PBEsol ΔSCF on r2SCAN+rVV10 geometries gives a surface O atom (bonded to 3 Hf, and to V of the adsorbate; 1.4 Å below the adsorbate-free surface's top heavy atom) beside the adsorbed product of the step O-H* + VO(OiPr)3 → O-VO(OiPr)2* + iPrOH on monoclinic HfO2(-111) hydroxylated to 2.3 bridged and 2.3 terminal OH groups/nm² (at a coverage of 0.76/nm²) (remark: its lab check passed, but had no case like this; the product may have lower forms) an O 1s core-level binding energy (CLBE, from the surface's pre-adsorption vacuum level, aligned to one measured peak) of 535.06 eV and an O 1s core-level shift with respect to the substrate line of -0.29 eV.
PBEsol ΔSCF on r2SCAN+rVV10 geometries gives a surface O atom (bonded to H and Al, and to Ga of the adsorbate; donating an H bond to O; level with the adsorbate-free surface's top heavy atom) beside intact adsorbed GaMe3 on AlN(10-10), with one OH on each top Al and one H on each top N (coverage 1.08 per nm²) (remark: its lab check passed, but had no case like this; the surface is metastable, as it has a lower form) an O 1s core-level binding energy (CLBE, from the surface's pre-adsorption vacuum level, aligned to one measured peak) of 536.49 eV.
HSE06 ΔSCF on r2SCAN+rVV10 geometries gives a surface O atom (bonded to Zn, and to Zn of the adsorbate; accepting an H bond from O; 0.7 Å above the adsorbate-free surface's top heavy atom) beside the adsorbed product of the step O-ZnEt* + H2O2 → O-Zn(OEt)* + H2O (earlier: ZnEt2 binds at O-H and loses Et as C2H6) on hydroxylated wurtzite ZnO(0001) surface with 5.6 OH per nm² in bridge sites (at a coverage of 0.92/nm²) (remark: its lab check passed, but had no case like this; the slab has an unscreened polarization field; the slab's own field lowers the top's lines by roughly 0.2 eV against the substrate's; the product may have lower forms) an O 1s core-level binding energy (CLBE, from the surface's pre-adsorption vacuum level, aligned to one measured peak) of 531.42 eV and an O 1s core-level shift with respect to the substrate line of -1.69 eV.
HSE06 ΔSCF on r2SCAN+rVV10 geometries predicts that an O atom (in CHO2; bonded to C, and to 2 Y of the surface) of reacted HCOOH (split into CHO2 (on Y) and H (on O)) on hydroxylated bixbyite Y2O3(111), with 3.1 bridging OH per nm² (coverage 0.52 per nm²) (remark: its lab check passed, but had no case like this; other products may be lower) has an O 1s core-level binding energy (CLBE, from the surface's pre-adsorption vacuum level, aligned to one measured peak) of 536.05 eV and an O 1s core-level shift with respect to the substrate line of 3.24 eV.
PBEsol ΔSCF on r2SCAN+rVV10 geometries gives an O atom (bonded to C; O-C 1.14 Å; one of 5 alike) of intact adsorbed dicobalt hexacarbonyl tert-butylacetylene on bare Ge(100), with buckled dimers (p(2×2)) (coverage 0.78 per nm²) (remark: its lab check passed, but had no case like this; partly dissociated, with a bond stretched by over 18%; less sure, as electrons probably drifted into a level that the hole pulls down) an O 1s core-level binding energy (CLBE, from the surface's pre-adsorption vacuum level, aligned to one measured peak) of 538.20 eV.
RPBE ΔSCF on r2SCAN+rVV10 geometries gives an O atom (in CO; bonded to C, and to W of the surface) of the adsorbed product of the step Ni(CO)4 → Ni(CO)3* + CO* on bare W(110) slab (at a coverage of 0.88/nm²) (remark: its lab check passed, but had no case like this; the product may have lower forms) an O 1s core-level binding energy relative to EF (calibrated against one experimental peak) of 531.02 eV.
PBEsol ΔSCF on r2SCAN+rVV10 geometries predicts that a surface O atom (bonded to H and Si, and to Zr of the adsorbate; 0.1 Å above the adsorbate-free surface's top heavy atom) beside the adsorbed product of the step O-Zr(NMe2)3* + H → O-Zr(NMe2)2(NMeCH2)* + H2 (earlier: Zr(NMe2)4 binds at O-H and loses NMe2 as HNMe2) on α-cristobalite SiO2(101) with 4.9 single silanols per nm² (coverage 0.61 per nm²) (remark: its lab check passed, but had no case like this; the product may have lower forms) has an O 1s core-level binding energy (CLBE, from the surface's pre-adsorption vacuum level, aligned to one measured peak) of 538.87 eV and an O 1s core-level shift with respect to the substrate line of 0.92 eV.
HSE06 ΔSCF on r2SCAN+rVV10 geometries gives a surface O atom (bonded to 2 Zr, and to Ge of the adsorbate; 0.1 Å above the adsorbate-free surface's top heavy atom) beside reacted GeCl4 (split into Cl3Ge (on O and Zr) and Cl (on Zr)) on pristine monoclinic ZrO2(-111) (at a coverage of 0.75/nm²) (remark: its lab check passed, but had no case like this; other products may be lower) an O 1s core-level binding energy (CLBE, from the surface's pre-adsorption vacuum level, aligned to one measured peak) of 536.54 eV and an O 1s core-level shift with respect to the substrate line of 1.36 eV.